Calculated properties

| compound | symmetry | case | method | remark | result | measured |
|---|---|---|---|---|---|---|
| Y₂NBi | No. 129 | (110)-plane biaxial strain: -2% | PET-OMAD-S (machine-learned potential) | - | volume 21.9 Å³ per atom | - |
| Nb₄Ru₃Al | No. 123 | - | PBEsol | - | stiffness matrix element C33 261.7 GPa; stiffness matrix element C44 66.91 GPa; polycrystalline Poisson's ratio ν (Hill average) 0.362; longitudinal sound velocity v_l (polycrystalline) 5.498 km s⁻¹; polycrystalline shear wave velocity 2.556 km s⁻¹; Θ_D (elastic) 341.4 K | - |
| Zn₄N | No. 221 | - | r2SCAN | - | theoretical E_gap 0.00 eV | - |
| CoPtFe | No. 44 | - | PBEsol | - | min. optical phonon freq. at Γ (imag. as negative) 152.1 cm-1 | - |
| CsPdCl₃ | No. 12 | - | r2SCAN | - | min. optical phonon freq. at Γ (imag. as negative) 28.58 cm-1 | - |
| FrPdO₂ | No. 63 | - | HSE06 | - | volume 25.6 Å³ per atom | - |
| CsRbCdBe₂O₄ | No. 8 | - | r2SCAN | - | min. optical phonon freq. at Γ (imag. as negative) -80.75 cm-1; ⟨ε_∞⟩ 3.484; directionally averaged long-wavelength refractive index 1.866 | - |
| BaPtZn | P63/mmc | +1% uniaxial strain along [11-20] | r2SCAN+D3(BJ) | - | N(E) within ~0.2 eV of E_F 0.419 states/eV per atom; E_strained − E_unstrained 0.347 meV/atom; uniaxial stress σ (positive in tension) 0.469 GPa | - |
| Li₃Zn | No. 225 | - | r2SCAN+D3(BJ)-ATM | - | volume 15.8 Å³ per atom | - |
| SnGe₄Si | No. 44 | under 1.5 GPa pressure | r2SCAN | without LO-TO splitting | highest optical phonon frequency at Γ 385 cm-1 | - |
| Cu₂CdSnSSe₃ | No. 8 | +2% uniaxial strain parallel to [010] | r2SCAN | - | min. optical phonon freq. at Γ (imag. as negative) 50.82 cm-1 | - |
| MgZnO₂ | No. 123 | +0.5% uniaxial strain parallel to [110] | r2SCAN | - | theoretical E_gap 2.28 eV | Mg0.5Zn0.5O (alloy): band gap 4.5 eV (film) |
| PdAgAl2 | P4/mmm | - | HSE06 | doubtful: it includes the strain energy of another functional's geometry | enthalpy of formation -0.54 eV/atom | - |
| HfZrS3Te | P3m1 | - | vdW-DF2 | - | enthalpy of formation -1.54 eV/atom | - |
| MgAg₂GeSe₄ | No. 121 | - | LAK | doubtful: it includes the strain energy of another functional's geometry | enthalpy of formation -0.55 eV/atom | - |
| Rb₃LaCl₆ | No. 148 | - | HSE06 | without LO-TO splitting | highest optical phonon frequency at Γ 246 cm-1 | - |
| MgZn₃Se₄ | No. 115 | at the lattice parameters of MgZn₃S₄ | PBEsol | - | ⟨ε_∞⟩ 6.524; directionally averaged long-wavelength refractive index 2.554; n_e − n_o -0.030 | - |
| PbSiGe₆ | No. 82 | (001)-plane biaxial strain: +2% | PBEsol | without LO-TO splitting | highest optical phonon frequency at Γ 339 cm-1 | - |
| Sc4CuRu3 | Im-3m | - | PBEsol | - | longitudinal sound velocity v_l (polycrystalline) 5.596 km s⁻¹; polycrystalline shear wave velocity 2.896 km s⁻¹; Θ_D (elastic) 382.9 K | - |
| NaCuInGaTe₄ | No. 82 | - | r2SCAN | - | electron effective mass m* 0.11 m₀ | - |
| BeCu₂Cl₄ | No. 121 | under 16 GPa pressure | HSE06+BSE | - | RI at 589 nm (incl. excitons) 2.076 | - |
| Pd3NiZn2 | P4/mmm | - | HSE06 | - | volume 14.0 Å³ per atom | - |
| RuCoNiAl3 | P4mm | +2% biaxial strain in the (001) plane, other dimensions held | r2SCAN | - | N(E) within ~0.2 eV of E_F 0.362 states/eV per atom; intraband plasma frequency ω_p (isotropic average) 4.009 eV; intraband plasma frequency ω_p (E ∥ ab) 4.271 eV; direction-averaged resistivity scaling figure of merit (ρ_0λ) 16.69 10⁻¹⁶ Ω m²; bulk resistivity × MFP, basal plane 13.90 10⁻¹⁶ Ω m²; c-axis resistivity–mean free path product 27.89 10⁻¹⁶ Ω m² | - |
| SnSi₂Ge₃ | No. 44 | - | r2SCAN | - | electron effective mass m* 0.26 m₀ | - |